{"formula": "Ba1 O9 Sr2 Ti3", "sg": "P4/mmm", "case": "ε = +3% along [110], all other strain components zero", "xc": "DFT-PBEsol", "mean electron effective mass [electron masses]": 0.56}
{"formula": "2H-SiC", "sg": "P63mc", "case": "-1.5% uniaxial strain along [0001]", "experiment": "unstrained SiC (alpha, wurtzite, P63mc): electron mass 0.6 m_e (300 K)", "xc": "DFT-PBEsol", "mean electron effective mass [electron masses]": 0.35}
{"formula": "α-bismuth(III) oxide", "sg": "P21/c", "case": "+1.5% equibiaxial strain in (010)", "xc": "DFT-PBEsol", "mean electron effective mass [electron masses]": 0.81}
{"formula": "Al2 In3 N7 Sc2", "sg": "R3m", "xc": "DFT-PBEsol", "mean electron effective mass [electron masses]": 0.52}
{"formula": "K5 Na1 Se3", "sg": "P-62m", "case": "using the Rb5NaSe3 cell parameters", "xc": "DFT-PBE", "mean electron effective mass [electron masses]": 0.27}
{"formula": "Ba1 Hf1 O6 Sr1 Zr1", "sg": "Pmmm", "case": "strained +1.5% in shear between [001] and [010]", "xc": "DFT-PBE", "remark": "doubtful: the cells may differ in a second way, such as a distortion that only some of them made, so their differences needn't come from the stated change", "mean electron effective mass [electron masses]": 0.48}
{"formula": "Fe1 Na1 O6 Y2", "sg": "R-3", "case": "+1.5% [0001] uniaxial strain", "xc": "DFT (r2SCAN)", "mean electron effective mass [electron masses]": 1.96}
{"formula": "germanium telluride (GeTe)", "sg": "P63/mmc", "case": "using the SnTe cell parameters", "xc": "GLLB-SC", "mean electron effective mass [electron masses]": 0.15}
{"formula": "Hf3 O8 Sn1", "sg": "P3m1", "case": "+0.8% equibiaxial strain in (0001)", "xc": "DFT (LDA)", "mean electron effective mass [electron masses]": 1.09}
{"formula": "half-Heusler TaFeSb", "xc": "DFT (LDA)", "mean electron effective mass [electron masses]": 0.32}
{"formula": "ordered W0.5Mo0.5Se2", "case": "2D sheet, under an in-plane biaxial strain of +3%", "xc": "DFT-PBEsol", "mean electron effective mass [electron masses]": 0.37}
{"formula": "yttria (Y2O3)", "sg": "R-3c", "xc": "GLLB-SC", "mean electron effective mass [electron masses]": 0.50}
{"formula": "C7 Si6 Sn1", "sg": "R3m", "case": "+3% [11-20] uniaxial strain", "xc": "DFT (r2SCAN)", "mean electron effective mass [electron masses]": 0.39}
{"formula": "CuSbOS", "sg": "R3m", "xc": "DFT (r2SCAN)", "mean electron effective mass [electron masses]": 0.60}
{"formula": "Cl1 Ge2 N1", "sg": "Pmn21", "xc": "rev-vdW-DF2", "mean electron effective mass [electron masses]": 0.42}
{"formula": "La2 Mg1 O6 Ti1", "sg": "P21/c", "case": "at a pressure of 6 GPa", "xc": "vdW-DF2", "mean electron effective mass [electron masses]": 2.15}
{"formula": "GaB7N8", "sg": "Imm2", "case": "at 0.5 GPa", "xc": "r2SCAN+D4", "mean electron effective mass [electron masses]": 0.60}
{"formula": "WO3", "sg": "P4/nmm", "case": "+1.5% shear strain between [001] and [110]", "experiment": "unstrained WO3 (P21/c): electron mass 0.9 m_e (298 K, approximate value)", "xc": "DFT-PBE", "remark": "doubtful", "mean electron effective mass [electron masses]": 0.25}
{"formula": "Ba2ZrPbO6", "sg": "P4/mmm", "case": "-3% biaxial strain in the (001) plane", "xc": "DFT-PBE", "mean electron effective mass [electron masses]": 0.19}
{"formula": "Si3GeN4SeO", "sg": "P1", "case": "+0.75% biaxial strain in the (100) plane", "xc": "revTPSS", "mean electron effective mass [electron masses]": 0.43}
{"formula": "Hf1 O6 Pb2 Sn1", "sg": "P4mm", "xc": "DFT-PBEsol", "mean electron effective mass [electron masses]": 0.35}
{"formula": "B2 Ba1 O6 Zr1", "sg": "R-3", "case": "-2% equibiaxial strain in (0001)", "xc": "DFT-PBEsol", "remark": "doubtful", "mean electron effective mass [electron masses]": 1.66}
{"formula": "Cu1 Rb5 Se3", "sg": "P-62m", "xc": "DFT-PBE", "mean electron effective mass [electron masses]": 0.23}
{"formula": "Al2 Ga1 N4 Y1", "sg": "Pmm2", "xc": "DFT-PBEsol", "remark": "doubtful: the gap is so narrow that the bands may be inverted", "mean electron effective mass [electron masses]": 0.32}